DFT results

Task: estimate the transition-state theory on rev-vdW-DF2//r²SCAN+rVV10 result for the reaction [C6H5N]H* + Ru(EtCp)(dmpd) → [C6H5N]Ru(EtCp)* + Hdmpd (Ru(EtCp)(dmpd) = (2,4-dimethylpentadienyl)(ethylcyclopentadienyl)ruthenium) at a full inhibitor layer of aniline (bound by aniline → C6H6N* + ½ H2; 4.5 per nm²) on clean TiN(100) (1.78 nm² slab cell, gas phase at 10 Pa) (remark: not checked against measurements; from a constrained structure, not a true saddle; its electronic state is in doubt; with estimated vibrations).
Answer: log10(k/s⁻¹) from the adsorbed state at 250 °C -56.0